## cubic BN, interstitial molybdenum
DFT-r2SCAN results
Bader charge of the Mo atom in charge state +3: 1.65 e
Bader charge of the Mo atom in charge state +2: 1.18 e
Bader charge of the Mo atom in charge state +1: 0.99 e
Bader charge of the Mo atom in charge state 0: 0.72 e
Bader charge of the Mo atom in charge state -2: 0.79 e

## Mo(110) with an adatom, added Mo atom (originally bonded to 4 Mo) carrying 2 acac, 1.75 nm² cell
r2SCAN+rVV10 results
remark: a state may be metastable
Bader charge of the Mo atom: 1.22 e
total net charge on the ligands (Bader): -3.66 e
distance the Mo atom is displaced outwards: 0.19 Å
number of surface bonds retained by the Mo atom: 0.0

## GaP, gallium-site molybdenum
DFT-r2SCAN results
Bader charge of the Mo atom in charge state +1: 1.07 e
Bader charge of the Mo atom in charge state 0: 0.94 e
Bader charge of the Mo atom in charge state -1: 0.80 e

## B-Nb2O5 (C2/c, #15), interstitial molybdenum
DFT-r2SCAN results
remark: this charge state isn't settled
Bader charge of the Mo atom in charge state +3: 2.12 e
Bader charge of the Mo atom in charge state +2: 1.98 e